{"compound": "rutile TiO2 with 1 Sr for Ti and 1 O vacancy in 8 formula units", "system": "lowest arrangement found, stress-free, space group Cm, the ideal rutile cell's axes a ≤ b", "method": "r2SCAN+rVV10", "remark": "this method missed its lab check; undoped rutile TiO2 comes out much too soft", "soft-mode frequency along a [cm-1]": 31, "soft-mode frequency along b [cm-1]": 31, "soft-mode frequency along c [cm-1]": 214, "soft-mode share of the ionic permittivity along a": 0.12, "soft-mode share of the ionic permittivity along b": 0.12, "soft-mode share of the ionic permittivity along c": 0.16}
{"compound": "single In atom on freestanding 1T-TiS2 monolayer with one S vacancy in the top S layer", "system": "landing site for approach from below", "method": "r2SCAN+rVV10", "Bader charge of In [e]": 0.74, "Hirshfeld moment of In [μB]": 0.00, "net spin moment [μB]": 3, "shortest In-S distance [Å]": 2.84}
{"compound": "*COOH → *COH + *O over Ru(10-11)", "method": "RPBE//rev-vdW-DF2", "remark": "not checked against measurements", "reaction energy (each species adsorbed separately) [eV]": -0.98}
{"compound": "fully passivated Si(100)-2×1 with one OH on each dimer atom along one side of the row and one H on each along the other", "system": "band of the Si-O stretch of O bonded to Hf and Si (mixed with the Hf-O stretch of O bonded to Hf and Si; one mode per cell) at the reacting site after the step O-H* + HfCl4 → O-HfCl3* + HCl, slab model with a cell area of 1.2 nm²", "method": "rev-vdW-DF2", "remark": "the product may have lower forms", "mean length of the stretching bonds [Å]": 1.666}
{"compound": "an isolated pair of neutral Sc and Br atoms", "system": "lowest electronic state found, spin-unrestricted", "method": "scalar-relativistic r2SCAN", "expectation value of S² (1.2 Å apart)": 6.01, "expectation value of S² (1.3 Å apart)": 2.02, "expectation value of S² (1.4 Å apart)": 0.00, "expectation value of S² (1.5 Å apart)": 0.00, "expectation value of S² (1.6 Å apart)": 0.00, "expectation value of S² (1.8 Å apart)": 0.00}
{"compound": "polar orthorhombic (Pca21) Hf0.5Zr0.5O2 with Sc on 6.25% of the cation sites and compensating vacancies on 1.56% of the O sites", "system": "no applied stress, random alloy modelled by one Hf15Zr15Sc2O63 SQS, single-domain, axis convention: 1 the longest axis, 3 parallel to P on the fluorite-referenced branch", "method": "LDA", "remark": "not checked against measurements", "elastic constant C44 [GPa]": 84, "elastic constant C55 [GPa]": 89, "elastic constant C66 [GPa]": 124}
{"compound": "F on O's site in amorphous In-Zn oxide (In:Zn = 2:1)", "system": "at an O site originally bonded to In at 2.13 Å, In at 2.17 Å, In at 2.18 Å, In at 2.24 Å, Fermi level at the conduction band minimum, against ½F2 and ½O2", "method": "HSE06", "remark": "a learned potential made the glass; not checked against measurements; one site in one model; in a larger cell the conduction band may take its electrons; includes a lasting rearrangement of the glass", "formation energy (charge -1) [eV]": 1.43}
{"compound": "gas-phase DEA reaction OsO3F2 + e⁻ → OsO2F2 + O⁻", "method": "r2SCAN-D4//ωB97X-D3(BJ)", "remark": "not checked against measurements", "thermochemical threshold energy at 0 K [eV]": 2.65}
{"compound": "non-crystalline InGaZnO4 formed by cooling at 3 kelvin per picosecond", "system": "metal atom (of those within 4 Å) whose 1s level changes most at an O vacancy (charge +2)", "method": "r2SCAN ΔSCF", "remark": "not checked against measurements; a learned potential made the glass; some sites aren't minima in HSE06; some sites include a lasting rearrangement of the glass", "scatter (1σ) of the core-level Ga 2p binding-energy shift (over 6 sites where that is Ga) [eV]": 0.54}
{"compound": "α-cristobalite SiO2(101) surface with a single-silanol density of 4.9 nm⁻²", "system": "reaction O-AlMe2* + N2O → O-AlMe(OMe)* + N2 (oxidant's insertion; following O-H* + AlMe3 → O-AlMe2* + CH4; the grafted Al is bonded to one O and one OH of the surface), 1.63 nm² simulation cell", "method": "r2SCAN+rVV10", "Bader charge of the reacting Al atom at the transition state [e]": 2.50, "Bader charge of the reacting C atom at the transition state [e]": -0.48, "Bader charge of the reacting N atom at the transition state [e]": 0.08, "Bader charge of the reacting O atom at the transition state [e]": -0.64}
{"compound": "bare Mo(110)", "system": "reaction [C2H5O]* + Mo(PhEt)2 → [C2H5O]Mo(PhEt)* + PhEt (Mo(PhEt)2 = bis(ethylbenzene)molybdenum) at a full inhibitor layer of ethanol (bound by EtOH → C2H5O* + ½ H2; 5.9 per nm²), 1.54 nm² cell", "method": "r2SCAN+rVV10", "remark": "not checked against measurements; from a constrained structure, not a true saddle", "transition-state energy (relative to the separated reactants) [eV]": 3.69, "activation barrier (from the adsorbed state) [eV]": 4.19}
{"compound": "BaBi3", "space_group": "Pm-3m", "system": "r2SCAN structure", "method": "r²SCAN", "remark": "without dispersion, so weakly bound layers or chains may lie too far apart; the lattice has imaginary phonons at 295 K in one or more functionals", "product ρλ of resistivity and mean free path (constant mean free path) [×10⁻¹⁶ Ω m²]": 13.4}
{"compound": "an isolated pair of neutral B and Ne atoms", "system": "lowest electronic state found, relative to the separate atoms", "method": "scalar-relativistic PBE0", "remark": "not checked against measurements", "interaction energy (0.6 Å apart) [eV]": 87.23, "interaction energy (0.7 Å apart) [eV]": 48.60, "interaction energy (0.8 Å apart) [eV]": 27.75, "interaction energy (0.9 Å apart) [eV]": 16.40, "interaction energy (1 Å apart) [eV]": 10.13, "interaction energy (1.1 Å apart) [eV]": 6.589}
{"compound": "otherwise clean Si(001)-2×1, with one P atom in the nearest like top site that isn't bonded to the site", "system": "reaction SiH2* → SiH* + H* (decomposition of an adsorbed fragment; the group's H moves to a surface Si atom that is bonded to its site) bridging neighbouring atoms of two dimers in one row (Si and Si), 2.36 nm² cell", "method": "transition-state theory on rev-vdW-DF2//r2SCAN+rVV10", "remark": "r2SCAN+rVV10 missed its lab check on barriers", "log10 of the rate constant of crossing the barrier in s⁻¹ (400 °C)": 7.2, "log10 of the rate constant of crossing the barrier in s⁻¹ (600 °C)": 8.6, "log10 of the rate constant of crossing the barrier in s⁻¹ (800 °C)": 9.5, "log10 of the rate constant of crossing the barrier in s⁻¹ (1000 °C)": 10.1}
{"compound": "zincblende Ge0.5Si0.5", "space_group": "F-43m, No. 216", "system": "Ta(i) center", "method": "DD-RSH-CAM", "remark": "a lower state may be missing; this method missed its lab check on levels", "emission width at 300 K (electron capture at charge +1) [eV]": 0.20}
{"compound": "SiC", "space_group": "P63mc", "system": "4H polytype, in biaxial tension in (10-10), equal strains in the plane, free along its normal", "method": "r²SCAN", "stiffness of the softest long-wavelength acoustic wave (at 10% biaxial strain) [GPa]": 99.8, "stiffness of the softest long-wavelength acoustic wave (at 14% biaxial strain) [GPa]": 61.2}
{"compound": "polar orthorhombic (Pca21) ZrO2 with Gd on 6.25% of the cation sites and compensating vacancies on 1.56% of the O sites", "system": "uniform switching with polar-spacer interchange, (001) film, ε_biax = 0%, one quasirandom Zr30Gd2O63 cell", "method": "r2SCAN+rVV10", "remark": "not checked against measurements", "switching barrier [meV per formula unit]": 22.8, "energy of the reversed state relative to the start, with the dopants left in place [meV per formula unit]": 6.4, "spontaneous polarization (half the charge switched along c) [μC/cm²]": 47.6}
{"compound": "gas-phase reaction TiEt4 + H2O → TiEt3(OH) + C2H6", "method": "ωB97M(2)//PBE0-D3(BJ)", "remark": "not checked against measurements", "reaction enthalpy at 298 K [kJ/mol]": -186.9}
{"compound": "gaseous GeCl2Br2", "system": "name: dibromodichlorogermane", "method": "ωB97X-D3(BJ)", "Ge-Cl distance (center to ligand) [Å]": 2.113, "Ge-Br distance (center to ligand) [Å]": 2.258, "Br-Ge-Br angle [degrees]": 110, "smallest Br-Ge-Cl angle [degrees]": 109, "largest Br-Ge-Cl angle [degrees]": 110, "Cl-Ge-Cl angle [degrees]": 109}
{"compound": "polar orthorhombic (Pca21) HfO2 with Ce on 6.25% of the cation sites", "system": "stress-free, one quasi-random Hf30Ce2O64 cell", "method": "HSE06", "remark": "not checked against measurements", "Hill bulk modulus [GPa]": 217, "Hill shear modulus [GPa]": 113}
{"compound": "MoF6 on Si-terminated tetragonal MoSi2(112) with 9.7 preadsorbed F atoms per nm²", "system": "periodic surface cell of 1.24 square nanometres", "method": "rev-vdW-DF2", "remark": "this method missed its lab check on clean surfaces; the surface itself rearranges; the layer rearranges into a higher form than its reference, and a lower one may exist; an adsorbed state may be short-lived; may include a further rebuilding of the surface", "adsorption energy (negative if bound) [eV]": -0.75}
{"compound": "Ga in place of Al at the 180° domain wall on (11-20) in wurtzite AlN", "system": "the armchair inversion boundary, charge 0, one defect per 107 Å² of wall", "method": "r2SCAN+rVV10", "remark": "not checked against measurements", "binding energy to the wall (positive if they attract) [eV]": 0.002, "size of its energy difference between the two domains [eV]": 0.000}
{"compound": "clean W(110)", "system": "reaction [C6H5N]H* + Hf(MeCp)2Me(OMe) → [C6H5N]Hf(MeCp)2(OMe)* + CH4 (Hf(MeCp)2Me(OMe) = methoxo(methyl)bis(methylcyclopentadienyl)hafnium) at a full inhibitor layer of aniline (bound by aniline → C6H6N* + ½ H2; 2.0 per nm²), 1.48 nm² periodic slab model", "method": "r2SCAN+rVV10", "remark": "not checked against measurements", "reaction energy (from the separated reactants to the adsorbed products) [eV]": -2.03, "reaction energy (from the separated reactants to the separated products) [eV]": -1.76}
{"compound": "Ga2O3 in the amorphous phase", "system": "Ga atom (with a share of the trapped electrons; neighbours O at 1.85, 1.92 and 1.97 Å; nearest metal Ga at 2.41 Å; 2.47 Å from the defect) at interstitial H (charge -1; as a hydroxyl; nearest metals Ga at 2.4 Å, Ga at 2.5 Å, Ga at 2.5 Å, Ga at 2.6 Å and Ga at 2.9 Å)", "method": "HSE06 ΔSCF on r2SCAN geometries", "remark": "not checked against measurements; a learned potential made the glass; metals trap two of the electrons, and in HSE06 such forms are almost never as stable as charge +1; without the cell's charged background, about 0.2 eV higher per unit of positive charge", "core-level Ga 2p binding-energy shift (relative to its element's mean in the defect-free film) [eV]": -0.27}
{"compound": "zincblende BAs", "system": "Ge(B) center, charge +1, atom: B with 4 As at 2.05 to 2.08 Å, 3.4 Å from the defect", "method": "PBEsol ΔSCF on r2SCAN geometries", "remark": "such values missed their lab check, which had only other elements", "core-level B 1s binding-energy shift (relative to the perfect crystal) [eV]": 0.43}
{"compound": "Cu2O(100) with 5.6 bridging OH per nm² (a model of copper's native oxide)", "system": "isopropoxodimethylaluminium adsorbed, 1.43 nm² cell, gas at 10 Pa", "method": "transition-state theory on optB88-vdW//r2SCAN+rVV10", "remark": "not checked against measurements; includes a rearrangement of the surface", "log10 of the equilibrium fractional coverage by the intact molecule, ignoring reactions (250 °C)": -0.3}
{"compound": "Ru-site Ag in amorphous Ru37Ta37N26", "system": "average over sites", "method": "RPBE on r2SCAN geometries", "remark": "not checked against measurements; a learned potential made the glass; only 1 site gave a value; sites were chosen for an easy hop of the host's atom", "binding energy to a neighbouring Ru vacancy (positive if they attract) [eV]": -0.06}
{"compound": "a-InGaZnO (In:Ga:Zn = 2:1:2)", "system": "O atom (bonded to 2 Ga and 1 Zn; 3.49 Å from the defect) at an O vacancy holding one H (charge +1; as H on metal; the missing O was bonded to 2 In and 2 Zn; nearest metals Zn at 1.8 Å, Zn at 1.9 Å, In at 2.2 Å, In at 2.6 Å and Ga at 3.4 Å)", "method": "HSE06 on r2SCAN geometries", "remark": "such values missed their lab check; a learned potential made the glass", "quadrupole coupling C_Q of ¹⁷O [MHz]": 3.91}
{"compound": "Te-substitutional Ag in freestanding ML 2H-MoTe2", "method": "HSE06", "remark": "such sites, shapes and spins missed their lab check", "net spin moment (charge +1) [μB]": 0.0, "distance from the Ag atom to its nearest neighbour, Mo (charge +1) [Å]": 2.85, "Bader charge of the Ag atom (charge +1) [e]": -0.02, "net spin moment (charge 0) [μB]": 1, "distance from the Ag atom to its nearest neighbour, Mo (charge 0) [Å]": 2.83, "Bader charge of the Ag atom (charge 0) [e]": -0.04}
{"compound": "amorphous ternary oxide containing indium and zinc in a mole ratio of 1 to 2", "system": "Zn atom (bonded to 4 O; 3.69 Å from the defect) at interstitial H (charge -1; as H on metal; nearest metals Zn at 1.7 Å, Zn at 1.8 Å, In at 2.1 Å, Zn at 3.1 Å and Zn at 3.7 Å)", "method": "HSE06 on r2SCAN geometries", "remark": "such values missed their lab check; a learned potential made the glass; usually not the lowest form at this charge", "quadrupole coupling C_Q of ⁶⁷Zn [MHz]": 42.2}
{"compound": "Zn(C2H5) adsorbed on Ir(111)", "method": "rev-vdW-DF2", "remark": "this method missed its lab check", "formation energy (against Zn(s), CH4(g) and H2(g)) [eV]": 0.38}
{"compound": "V_O with added H near the a-Al2O3/a-InGaZn4O7 interface", "system": "in the amorphous Al2O3, 0.7 Å away from interface 1", "method": "HSE06", "remark": "one site in one model; includes a wider rearrangement of the stack; a lower structure may be missing; the passivant doesn't stay bonded at the defect; its depth differs with its charge; not checked against measurements", "binding energy (positive if bound) relative to interstitial H 4.5 Å into the amorphous Al2O3 (Fermi level at the VBM of amorphous InGaZn4O7) [eV]": 0.21, "binding energy (positive if bound) relative to interstitial H 4.5 Å into the amorphous Al2O3 (Fermi level at mid-gap of amorphous InGaZn4O7) [eV]": 0.21, "binding energy (positive if bound) relative to interstitial H 4.5 Å into the amorphous Al2O3 (Fermi level at the CBM of amorphous InGaZn4O7) [eV]": 0.21}